transition-state theory on rev-vdW-DF2//r²SCAN+rVV10 gives RuO4 adsorbed on a full inhibitor layer of CF3COOH (bound by CF3COOH + OH* → C2O2F3* + H2O; 3.4 per nm²), less one molecule per cell, on amorphous SiO2 surface with an OH density of 4.1 nm⁻² (1.45 nm² surface unit cell, gas-phase pressure of 10 Pa) (remark: not checked against measurements; one patch of a glass that a learned potential made; the slab has a lower form; with estimated vibrations) a log10 θ_mol,eq (fractional, non-reactive) at 250 °C of -8.6.